CuReO4 [Cmcm]
functional: r2SCAN+U
shear modulus: 15 GPa
Young's modulus: 39 GPa

Sc3Zr2N5 [I4/mmm]
functional: r2SCAN+rVV10
shear modulus: 181 GPa
Young's modulus: 434 GPa

ZnGaTiN3 [P2_1]
functional: r²SCAN
shear modulus: 75 GPa
Young's modulus: 198 GPa

Bi8Ni8O23 [Pmn2_1]
functional: r²SCAN
shear modulus: 59 GPa
Young's modulus: 151 GPa